an O vacancy near the interface of orthorhombic HfO2(100) on amorphous SiO2, 3.0 Å into the amorphous SiO2 from interface 1, at a site bonded to 2 Si | TASK (remark: one site in one model; a metastable level in HSE06; the same calculation in HSE06 missed its lab check) | ε(+2/+1) − E_VBM (orthorhombic HfO2) 1.77 eV | ε(+1/0) − E_VBM (orthorhombic HfO2) 1.85 eV